Computed values

orthorhombic Mg2 O4 Ti1 (space group Imma, #74), -0.8% equibiaxial strain in (010)
functional: r2SCAN
remark: doubtful
directional harmonic mean hole mass ⟨1/m_h*⟩⁻¹: 2.166 m_0

high-temperature La2WO6, -1.5% equibiaxial strain in (001)
functional: TASK
remark: doubtful
directional harmonic mean hole mass ⟨1/m_h*⟩⁻¹: 2.610 m_0